Compound	Symmetry	Case	Method	Remark	Result	experiment
Mg3ZnN	Pm-3m, cubic	-	mBEEF	-	density of states within about 0.2 eV of the Fermi level 0.315 states/eV per atom	-
NaSc2BiO6	R3	at 8 GPa	r²SCAN	-	lowest optical phonon at the zone centre (negative if imaginary) 163.4 cm⁻¹; mean electronic relative permittivity 4.425; long-wavelength refractive index (mean over directions) 2.104; birefringence (extraordinary less ordinary index) -0.082	-
TaW2Ga	P4/mmm	on the lattice of TaV2Ga	r2SCAN+rVV10	-	density of states within about 0.2 eV of the Fermi level 0.619 states/eV per atom; mean Fermi velocity 4.104 10⁵ m/s	-
ordered Al0.2Ga0.8N	I4/m, tetragonal	-	HSE	-	calculated smallest direct gap 2.815 eV	Al0.2Ga0.8N (alloy, P63mc): optical gap 3.88 eV (film, 298 K, n-type, on sapphire, transmission cut-off near 320 nm, optical transmission)
ordered Ge0.8Sn0.2S0.2Se0.8	R3m, rhombohedral	-	r²SCAN	doubtful: it relaxed to a cell whose proportions differ from the given one's by over 8%	lowest optical phonon at the zone centre (negative if imaginary) 34.78 cm⁻¹	-
SrAu2In	R-3m	-	GGA-PBEsol	-	lowest optical phonon at the zone centre (negative if imaginary) 50.75 cm⁻¹; resistivity from phonons at 300 K (in the basal plane) 12.89 μΩ cm; resistivity from phonons at 300 K (along c) 41.54 μΩ cm; electron-phonon coupling constant λ 0.630; electrons' mean free path at 300 K 7.079 nm	-
MnAlPb	Pnma, orthorhombic	-	HSE	-	volume 22 Å³/atom	-
TaInF6	Fm-3m, cubic	-	HSE	doubtful	mean distance from the In site to its 6 nearest neighbours 2.838 Å	-
In2Al4P5As	P3m1, trigonal	-	GGA-PBEsol	-	lowest optical phonon at the zone centre (negative if imaginary) 41.01 cm⁻¹; mean lattice thermal conductivity at 300 K 22.29 W/(m K); lattice thermal conductivity across the c axis at 300 K 28.11 W/(m K); mean lattice thermal conductivity at 300 K with a single isotope of each element 22.32 W/(m K)	-
InTaSe4	P2/c, monoclinic	+1% strain applied along the [100] axis	GGA-PBEsol	-	volume 24 Å³/atom	-
epsilon-titanium(II) oxide	-	-0.8% (10-10) biaxial strain	r²SCAN	without LO-TO splitting	highest zone-center phonon frequency 596 cm-1	-
Al2Se5	I4/m, tetragonal	-0.5% (001) biaxial strain	PBEsol+D3(BJ)-ATM	-	energy relative to the unstrained cell 0.287 meV/atom; mean in-plane stress, positive in tension -0.422 GPa	-
TiNb2Si2C5	R3m, rhombohedral	in the unit cell of HfNb2Si2C5	LDA	-	density of states within about 0.2 eV of the Fermi level 0.424 states/eV per atom	-
MnCo3Ga4	P4/mmm, tetragonal	-	HSE	doubtful	lowest optical phonon at the zone centre (negative if imaginary) 67.28 cm⁻¹	-
ordered Zn0.2Hg0.8S0.8Te0.2	I-4, tetragonal	-	GGA-PBEsol	-	volume 25 Å³/atom	-
Al4NPAs2	P-42m	+2% biaxial strain in the (001) plane	HSE	-	strain normal to the (001) plane -1.979 %	-
Pd5AgSe	P4/mmm	-	HISS	-	lowest optical phonon at the zone centre (negative if imaginary) 81.48 cm⁻¹	-
Ba2SeH2	I4/mmm, tetragonal	-1% (100) biaxial strain	HISS	-	calculated band gap 3.3 eV	-
Ge3S2Se4	P-3m1, trigonal	-	LDA (VWN)	-	density of states within about 0.2 eV of the Fermi level 0.235 states/eV per atom	-
ordered In0.5Ga0.25Al0.25Sb0.5As0.5	P1, triclinic	-	GGA-PBEsol	-	bulk modulus 54 GPa	-
ordered In0.5Al0.5P0.25Sb0.75	R3m, rhombohedral	-3% equibiaxial strain in (0001), other strain components zero	GGA-PBEsol	-	density of states within about 0.2 eV of the Fermi level 0.090 states/eV per atom; energy relative to the unstrained cell 21.36 meV/atom; mean in-plane stress, positive in tension -4.095 GPa	-
CuAl3P2Se2	P-4m2, tetragonal	+1% (001) biaxial strain	r²SCAN	-	lattice constant a 3.931 Å; lattice constant c 11.00 Å; density 3.560 g/cm³; mean distance to the nearest neighbour 2.390 Å; shortest distance from P to its first shell of neighbours 2.377 Å; longest distance from P to its first shell of neighbours 2.385 Å	-
ordered BeZnTe1.5Se0.5	Pm, monoclinic	-	GGA-PBEsol	-	bulk modulus 58 GPa	-
LaScIn2O6	R-3, rhombohedral	-	HSE	-	elastic constant C33 199.8 GPa; elastic constant C44 45.55 GPa; Poisson's ratio (Hill average) 0.302; longitudinal speed of sound in a polycrystal 6.105 km/s; transverse speed of sound in a polycrystal 3.252 km/s; elastic Debye temperature 438.2 K	-